Calculated properties

| formula | symmetry | case | method | result | observed |
|---|---|---|---|---|---|
| cubic manganese(II) selenide (MnSe) | No. 225 | - | PBEsol | magnetic moment per atom 2.08 Bohr magnetons per atom | - |
| rhombohedral aluminium selenide (Al₂Se₃) | No. 146 | +1.5% (0001) biaxial strain | r2SCAN | a 6.804 Å; lattice parameter c 19.14 Å; calculated density 3.776 g cm⁻³; average distance from each atom to its closest neighbor 2.355 Å; shortest center-to-vertex distance in the Se coordination polyhedron 2.283 Å; maximum first-shell Se–neighbour separation r_max 2.713 Å | unstrained Al2Se3 (defect wurtzite, P63mc): density = 3.91 g/cm³ |